Simulation summary

| formula | symmetry | functional | mean atomic volume [Å³ per atom] |
|---|---|---|---|
| W2Mo3Si3 | Ibam | DFT (r2SCAN) | 14.2 |
| Mg3Al2N4 | #15 | DFT (r2SCAN) | 10.8 |
| arsenopyrite-type RuSbTe | P21/c | r2SCAN+rVV10 | 22.2 |
| NiO(OH) | Cm | r2SCANh | 8.1 |
| Dy2Rh12As7 | #147 | DFT (r2SCAN) | 15.7 |
| LaGdAl4 | #216 | DFT (r2SCAN) | 21.5 |
| Tb2Ni2Al | #71 | DFT (r2SCAN) | 18.6 |
| Al7W12MoO48 | #1 | DFT (r2SCAN) | 15.7 |